First-principles data

Formula  Symmetry  System  Theory  Result
TaRuCoZn intermetallic  F-43m, cubic  iron substituting for ruthenium (Fe_{Ru}), 1 out of 8  r2SCAN meta-GGA  ΔE_sub 1.06 eV
MoNbSi2C4  P3m1, trigonal  aluminum substituting for molybdenum (Al_{Mo}), 1 out of 4  MS-PBEl  electronic DOS in a window of about ±0.4 eV centered on the Fermi energy 0.402 states/eV per atom